First-principles data

Calculations on Bi2InO5 (space group Pnma) with r2SCAN, intrinsic part, bands filled at 300 K yield a r²SCAN intrinsic SHC for a spin current polarized along its flow direction of 6 ħ/e S/cm and a spin-Hall conductivity (SHC) at the r²SCAN level of 15 ħ/e S/cm.
With r2SCAN, intrinsic part, bands filled at 300 K, we obtain for LiNb8O10 (space group I4_1/amd, #141) a r²SCAN intrinsic SHC for a spin current polarized along its flow direction of 137 ħ/e S/cm and a spin-Hall conductivity (SHC) at the r²SCAN level of 56 ħ/e S/cm.